First-principles data

Crystal  Case  Functional  Remark  E_f at the electrode Fermi level, relative to fcc Al and hcp Ti [eV]
substitutional Al_Ti in the TiN(001)-electrode/a-HfO₂/TiN(001)-electrode stack  in the electrode's outer plane at interface 1, at a site bonded to 5 N + 1 O, 8.6×10¹³ per cm²  HSE  one site in one model; a hybrid's energy for a metal is a doubtful reference; not checked against measurements  1.53